Calculated properties

baddeleyite-type hafnium dioxide, La$_\text{Hf}$-W$_\text{Hf}$ complex, charge 0, spin 1/2, about C1 symmetry, nucleus: Hf with 7 O at 2.04 to 2.39 Å, 3.47 Å from the atom with the most spin
functional: DD-PBE0 on HSE06 geometries
Voronoi spin population of the atom: 0.006 electrons

4H-SiC (P63mc), Be on Si's site next to Ga on Si's site, 4H polytype, charge 0, spin 1/2, on the hexagonal site of Si and the hexagonal site of Si, about C1 symmetry, nucleus: Si with 4 C at 1.85 to 1.91 Å, 1.87 Å from the atom with the most spin
functional: r2SCAN on HSE06 geometries
remark: not fully relaxed; probably depends on the cell's size
Voronoi spin population of the atom: 0.002 electrons